Calculated properties

The V_Mo^0 defect in ordered W0.5Mo0.5S2 in P-6m2, #187 (24-atom cell, μ_i = μ_i(pure element)) was studied in MACE-MPA-0+D3(BJ) (machine-learned potential), where its formation energy equals 5.57 eV.
Within PBE, the V_C^0 defect in In2CTe in R3m, #160 (28-atom cell, μ_i = μ_i(pure element)) is found to have a formation energy of -1.67 eV.
The V_Si^0 defect (site 3 of 4) in ordered Si0.5Ge0.5 in P3m1, #156 (32-site supercell, μ_Ge at the Ge-rich limit) was studied in MS2 (remark: doubtful: it includes the strain energy of another functional's geometry), where its formation energy equals 3.13 eV.
Within PBEsol, a neutral O vacancy (site 2 of 4) in Mg3ZnO4 in Pmm2 (under +0.75% of biaxial strain in the (010) plane ({0001} on the underlying hexagonal axes), 32-atom cell, from the pure elements) is found to have a formation energy of 5.11 eV.
Within PBEsol, the V_As^0 defect (site 2 of 2) in ordered AlP0.25Sb0.25As0.5 in I-4, #82 (32-atom cell, μ_i = μ_i(pure element)) is found to have a formation energy of 3.62 eV.
The V_S^0 defect (next to 3 Mo) in ordered W0.5Mo0.5Se0.5S0.5Te in P3m1, #156 (36-atom cell, μ_i = μ_i(pure element)) was studied in SevenNet-l3i5 (machine-learned potential) (remark: doubtful: it includes the strain energy of another functional's geometry), where its formation energy equals 2.70 eV.
The Zn_Pt^0 defect (12-fold site) in Pt5ZnP in P4/mmm, #123 (28-atom cell, μ_i = μ_i(pure element)) was studied in PBE, where its formation energy equals -0.47 eV.
Within PBE, a neutral Fe vacancy in FeSb3 in Im-3 (32-atom cell, Fe-rich) is found to have a formation energy of 1.14 eV.
Within LAK, a neutral C-on-Si antisite (site 2 of 2) in 4H-SiC in P63mc (32-atom cell, C-rich) (remark: doubtful: it includes the strain energy of another functional's geometry) is found to have a formation energy of 3.61 eV.
The V_Sn^0 defect in ordered Sn0.25Si0.75C in P3m1, #156 (32-atom cell, μ_i = μ_i(pure element)) was studied in r²SCAN (remark: doubtful: it includes the strain energy of another functional's geometry), where its formation energy equals 4.17 eV.
Within LDA, a neutral Sn vacancy in rock-salt SnTe in Fm-3m (32-atom cell, Sn-rich) (remark: doubtful: it includes the strain energy of another functional's geometry) is found to have a formation energy of 1.26 eV.
The Ge_Si^0 defect (site 4 of 5) in ordered TaWGe1.5Si2.5 in Pm, #6 (24-atom cell, μ_i = μ_i(pure element)) was studied in PBEsol, where its formation energy equals 0.45 eV.